Calculated properties

At the DFT (r2SCAN) level, Cu migration by the vacancy mechanism in Nb (Im-3m) (on Nb's site, paired with a vacancy of Nb) (remark: not checked against measurements) shows a migration barrier (in all three dimensions) of 1.14 eV, a top of the highest hop in which the guest moves (above the lowest guest-vacancy pair) of 1.14 eV and a solute-vacancy binding energy (positive if they attract) of 0.33 eV.
According to binary-encounter-Bethe (BEB) theory on Hartree-Fock orbitals with an ωB97M-V threshold, gaseous ZrCpF3 (name: (cyclopentadienyl)trifluorozirconium) (remark: not checked against measurements; Hartree-Fock's electronic state may differ from DFT's) has a total electron-impact ionization cross section at 10 eV of 0.0424 Å², a total electron-impact ionization cross section at 12 eV of 0.608 Å², a total electron-impact ionization cross section at 15 eV of 1.39 Å², a total electron-impact ionization cross section at 20 eV of 3.83 Å², a total electron-impact ionization cross section at 30 eV of 8.73 Å² and a total electron-impact ionization cross section at 50 eV of 13.5 Å².
According to HISS, an O vacancy near the interface of monoclinic HfO2 with its (001) face on amorphous SiO2 (depth 0.8 Å into m-HfO2 measured from interface 2, 2 Hf neighbours) (remark: one site in one model; shallow levels aren't counted) has a stable charge with the Fermi level at the VBM of monoclinic HfO2 of 2 e and a stable charge with the Fermi level at the CBM of monoclinic HfO2 of -1 e.
According to DFT (LDA), perovskite SrTiO3:Ca (4 Ca_Sr per 8 f.u.) ((110) layer, ε_biaxial = +2%, one quasi-random configuration, SG P1, pseudocubic setting with a ≤ b) (remark: the same calculation in r2SCAN+rVV10 missed its lab check; the perovskite cell's tilts and polarity may come from its cation order; for one orientation of the dopants; the cell is polar, so this may be a frozen ferroelectric's response; r2SCAN+rVV10 missed a lab check of how strain shifts anatase's soft mode; omits the quantum motion that keeps real SrTiO3 non-polar) has a soft-mode frequency along a of 52 cm-1, a soft-mode frequency along b of 79 cm-1, a soft-mode frequency along c of 70 cm-1, a soft-mode share of the ionic permittivity along a of 0.39, a soft-mode share of the ionic permittivity along b of 0.22 and a soft-mode share of the ionic permittivity along c of 0.54.
At the r2SCAN+rVV10 level, Al+Ta co-substituted Hf0.5Zr0.5O2 with the tetragonal P42/nmc structure (cation-site fractions: 12.5% Al, 12.5% Ta) (fully relaxed Hf12Zr12Al4Ta4O64 supercell, one special quasi-random structure) (remark: the tetragonal cell is distorted, and is tetragonal only on average) shows a density of 8.006 g/cm³ and an effective polar phonon frequency of 284 cm-1.
According to HSE06-D3(BJ)//r2SCAN+rVV10, the reaction Al* + 3 HCl(g) + CO(g) → Al vacancy holding 3 H + AlCl3(CO)(g) at a top Al atom (originally bonded to 3 O) on clean α-Al2O3(0001) (surface area of 1.37 nm² per cell) (remark: not checked against measurements) has an overall reaction energy per atom removed of -1.79 eV.
According to r2SCAN+rVV10, the band of the Si-Cl stretch of Cl bonded to Si (mixed with the motion of the slab's own bonds; one mode per cell) at the reacting site after the step HfCl4 → HfCl3* + Cl* on adsorbate-free Si(100) with tilted dimers in a p(2×2) arrangement (in-plane cell area of 1.2 nm²) (remark: not checked against measurements; this method's intensities are noisy on Si and Ge, and weak ones by twofold or more; the product may have lower forms) has an infrared intensity (per cell, field normal to the surface) of 17 km/mol.
According to rev-vdW-DF2, the reaction Al(CH3CH(CH2)CH3)3(g) → 1/4 Al4C3(s) + 9/2 C(s) + 27/4 CH4(g) (remark: this method missed its lab check, putting depositions too far uphill) has an electronic reaction energy of -2.94 eV, a reaction free energy with each gas at 1 bar (200 °C) of -6.81 eV, a reaction free energy with each gas at 1 bar (300 °C) of -7.52 eV and a reaction free energy with each gas at 1 bar (400 °C) of -8.21 eV.
According to ωB97X-D3(BJ), gaseous TiCpBr3 (name: tribromo(cyclopentadienyl)titanium) has a zero-point energy of 2.435 eV.
At the rev-vdW-DF2 level, the formation of Mo(NH2)F3* and F* from Mo(NH2)F4* on the Mo/N-terminated β-Mo2N(001) slab (remark: this method puts whole depositions too far uphill) shows a reaction energy (each species adsorbed separately) of -0.26 eV.
At the r2SCAN+rVV10//rev-vdW-DF2 level, CH(ads) on CoSi(100) with Co/Si termination (remark: the same calculation in rev-vdW-DF2 missed its lab check; the slab's lower magnetic state isn't used) shows a formation energy (against CH4(g) and H2(g)) of 1.24 eV.
At the DFT (r2SCAN) level, the As-vacancy pair (As_Ge–Va_Ge) in argutite (germanium(IV) oxide) (net charge -3 e) shows a Bader charge of O (mean over 2 atoms 1.3 Å from the defect's centre) of -1.19 e, a Bader charge of O (mean over 2 atoms 2.4 Å from the defect's centre, the lower in value of 2 sorts there) of -1.26 e, a Bader charge of O (mean over 2 atoms 2.4 Å from the defect's centre, the higher in value of 2 sorts there) of -1.20 e, a Bader charge of Ge (mean over 2 atoms 3.1 Å from the defect's centre) of 2.58 e, a Bader charge of O (mean over 4 atoms 3.1 Å from the defect's centre) of -1.26 e and a Bader charge of Ge (mean over 3 atoms 4.1 Å from the defect's centre) of 2.57 e.
According to TASK on r2SCAN geometries, InGaZnO4:W (R3m, 11.1% substitution on the In site, [W] = 1.4×10²¹ cm⁻³) (non-SOC calculation, crystal with distinct Ga and Zn layers, ordered array of charge-neutral dopants, local symmetry C_s, undoped lattice constants from r2SCAN) (remark: not checked against measurements; dopant states pin the Fermi level, so the carrier count is an estimate) has a mean energy of the majority-spin W d level in the conduction band (above the valence band edge) of 3.03 eV, a bottom of the majority-spin W d level in the conduction band (above the valence band edge) of 2.62 eV, a top of the majority-spin W d level in the conduction band (above the valence band edge) of 3.19 eV, a filling of the majority-spin W d level in the conduction band of 98 % and a share on W of the majority-spin W d level in the conduction band of 77 %.
According to PBEsol ΔSCF on HSE06 geometries, a Ga atom (bonded to 4 O at 1.82 to 1.95 Å; 2.5 Å from the defect's centre; 5.1 Å into the amorphous InGa3Zn2O8 from the interface) at an O vacancy (charge +2; 4.1 Å into the amorphous InGa3Zn2O8 from the interface) in a stack of non-crystalline HfO2 layer over a non-crystalline InGa3Zn2O8 underlayer (remark: atoms' shifts narrowly missed their lab check; one small model of the interface; includes a wider rearrangement of the stack; atoms move off their sites) has a core-level Ga 2p binding-energy shift (relative to the mean line inside the amorphous InGa3Zn2O8 without the defect) of 0.73 eV, an initial-state part of the Ga 2p shift (relative to the mean line inside the amorphous InGa3Zn2O8 without the defect) of 0.83 eV and a final-state (screening) part of the Ga 2p shift (relative to the mean line inside the amorphous InGa3Zn2O8 without the defect) of -0.10 eV.
According to RPBE at r2SCAN's lattice, the B-Hf pair (B_Si–Hf_Si) in beta-trisilicon tetranitride (charge 0, C1 but nearly Cs symmetry, local vibrational mode: the 3rd highest of 3, mostly of atoms other than the defect's B, in a phonon gap) (remark: its lab check passed, but had no case like this; may lie within the host's longitudinal optical band) has a harmonic wavenumber of 757 cm-1.
At the transition-state theory on HSE06-D3(BJ)//r2SCAN+rVV10 level, MoCl5 adsorbed on a full inhibitor layer of aniline (bound by aniline + OH* → C6H6N* + H2O; 4.2 per nm²), less one molecule per cell, on amorphous HfO2 with 6.7 OH per nm² (1.19 nm² cell) (remark: not checked against measurements; one patch of a glass that a learned potential made; with estimated vibrations) shows a Arrhenius activation energy of molecular desorption (400 °C) of 1.95 eV, a log10 of the rate constant of molecular desorption in s⁻¹ (250 °C) of 0.6, a log10 of the rate constant of molecular desorption in s⁻¹ (400 °C) of 4.8 and a log10 of the rate constant of molecular desorption in s⁻¹ (550 °C) of 7.4.